formula, case, method, remark, relative energy (on-surface hydrogen taken as zero) [eV]
subsurface interstitial H under the Mo(100) surface, "the most weakly bound atom of an adsorbed layer of 15.1 H atoms/nm² (12 per cell), with the others left on the surface, most stable site 2.15 to 4.3 Å deep", r2SCAN+rVV10 on rescaled rev-vdW-DF2 geometries, the same calculation in rev-vdW-DF2 missed its lab check on pure metals, 1.14
subsurface interstitial H under the Sc-terminated ScSi(010) surface, "axes c < a < b, the most weakly bound atom of an adsorbed layer of 10.3 H atoms/nm² (6 per cell), with the others left on the surface, most stable site 2.15 to 4.3 Å deep", rev-vdW-DF2, this method missed its lab check on pure metals, -0.10
Cu(100) with subsurface interstitial H, "the most weakly bound atom of an adsorbed layer of 15.4 H atoms/nm² (9 per cell), with the others left on the surface, most stable site up to 2.15 Å deep", rev-vdW-DF2, "this method missed its lab check on pure metals; a host atom moved far off its site; metastable, as a structure with another adatom moved lies lower", -0.09
Pd(111) with subsurface interstitial H, "the most weakly bound atom of an adsorbed layer of 15.1 H atoms/nm² (9 per cell), with the others left on the surface, most stable site 2.15 to 4.3 Å deep", BEEF-vdW on rescaled rev-vdW-DF2 geometries, the same calculation in rev-vdW-DF2 missed its lab check on pure metals, 0.30